With rev-vdW-DF2+SOC, we obtain for rhombohedral MnS2 (space group R-3m, No. 166) a density of states N(E) averaged over approximately EF ± 0.4 eV of 0.407 states/eV per atom, a highest spin moment of any atom of 2.854 Bohr magnetons and a magnitude of the largest atomic orbital magnetic moment of 0.002 Bohr magnetons. In the lab, MnS2 (Pa-3) shows an ordered moment of 5 μB (for Mn, 4.2 K).

With r2SCAN+SOC, we obtain for orthorhombic Ir2CdAl (space group Cmmm, No. 65) a density of states N(E) averaged over approximately EF ± 0.4 eV of 0.434 states/eV per atom.

Calculations on rhombohedral Ba2FeAg (space group R3m, No. 160) with r²SCAN yield a density of states N(E) averaged over approximately EF ± 0.4 eV of 0.890 states/eV per atom and a highest spin moment of any atom of 3.193 Bohr magnetons.

Calculations on orthorhombic Ba2Br5 (space group Ibam, No. 72) (under biaxial strain of -2.25% in the (001) plane, other dimensions fixed) with PBEsol yield a density of states N(E) averaged over approximately EF ± 0.4 eV of 0.208 states/eV per atom, an energy relative to the unstrained structure of 6.947 meV/atom and a half-trace of the in-plane stress tensor (compression negative) of -1.687 GPa.

With r²SCAN, we obtain for InBiO2 (space group C2/m) a density of states N(E) averaged over approximately EF ± 0.4 eV of 0.137 states/eV per atom and a maximum zone-centre phonon frequency ω_max of the modelled cell of 529.6 cm^-1.

Calculations on diamond-cubic Ge (space group Fd-3m, No. 227) with LDA yield a density of states N(E) averaged over approximately EF ± 0.4 eV of 0.045 states/eV per atom.

With PBEsol+SOC, we obtain for hexagonal Hf2Zr3NbN6 (space group P-62m, No. 189) a density of states N(E) averaged over approximately EF ± 0.4 eV of 0.326 states/eV per atom.

Calculations on orthorhombic CaPd3Au2 (space group Cmmm, No. 65) with HSE06 yield a density of states N(E) averaged over approximately EF ± 0.4 eV of 0.345 states/eV per atom.

Calculations on Sc2Co2RuIr (space group C2/m) with HSE06 yield a density of states N(E) averaged over approximately EF ± 0.4 eV of 0.404 states/eV per atom, a near-EF spin polarization of -11.08 %, a maximum zone-centre phonon frequency ω_max of the modelled cell of 336.0 cm^-1 and a highest spin moment of any atom of 2.203 Bohr magnetons.

Calculations on AlB2-type TiB2 (space group P6/mmm) with PBEsol+SOC yield a density of states N(E) averaged over approximately EF ± 0.4 eV of 0.144 states/eV per atom.

Calculations on orthorhombic Ba2CoIr3As4 (space group C222, No. 21) with PBEsol+SOC yield a density of states N(E) averaged over approximately EF ± 0.4 eV of 0.608 states/eV per atom, a highest spin moment of any atom of 0.556 Bohr magnetons and a magnitude of the largest atomic orbital magnetic moment of 0.031 Bohr magnetons.

Calculations on triclinic IrSnTe4 (space group P-1, No. 2) with rMS-RPBEl yield a density of states N(E) averaged over approximately EF ± 0.4 eV of 0.410 states/eV per atom.